Computed values

zinc-blende GaAs (F-43m), Si on Ga's site next to a vacancy of As, charge +1, spin 1/2, about Cs symmetry by DD-PBE0 on HSE06 geometries (remark: this charge is never the stable one) => summed spin population Σρ(As) 0.35 electrons, summed spin population Σρ(Ga) 0.26 electrons, summed spin population Σρ(Si) 0.39 electrons